Simulation summary

Task: estimate the DFT-PBEsol result for ordered Co$_2$FeSi$_{0.75}$Ge$_{0.25}$ (space group Pm$\bar{3}$m).
Answer: E$_{form}$ -0.35 eV atom⁻¹

Q: What does DFT-PBEsol give for Fe12CoGe3 (space group Pm-3m)?
A: The DOS within ~0.4 eV of E$_F$ is 1.028 states/eV per atom, the near-E$_F$ spin polarization is -16.27 % and the maximum local spin moment is 2.486 Bohr magnetons.

Task: estimate the DFT-HSE06 result for substitutional sulfur on the oxygen site (site 1 of 4) in MgW$_2$O$_6$ (space group Pmn2$_1$) (1/24 substitution).
Answer: substitution energy E$_{sub}$ 3.50 eV

Task: estimate the DFT-HSE06 result for substitutional zirconium on the yttrium site in YScB$_4$ (space group P6/mmm) (1/9 substitution).
Answer: substitution energy E$_{sub}$ -1.16 eV

Task: estimate the DFT-r2SCAN result for MgPtCuIn (space group F$\bar{4}$3m).
Answer: DOS within ~0.2 eV of E$_F$ 0.279 states/eV per atom and average Fermi velocity 11.87 10⁵ m/s

Q: What does DFT-PBEsol give for Sb substituting for Sn in Mo6SnSe8 (space group R-3) (1 in 4)?
A: The DOS within ~0.4 eV of E$_F$ is 0.469 states/eV per atom.

Q: What does DFT-HSE06 give for substitutional cobalt on the silver site in AgAlO$_2$ (silver aluminate) (space group P6$_3$/mmc) (1/8 substitution)?
A: The total magnetic moment per cell is 2 Bohr magnetons and the maximum local spin moment is 2.053 Bohr magnetons.

Task: estimate the r2SCAN+D3(BJ) result for Li$_2$RuBr$_6$ (space group P$\bar{3}$1m).
Answer: E$_{form}$ -1.16 eV atom⁻¹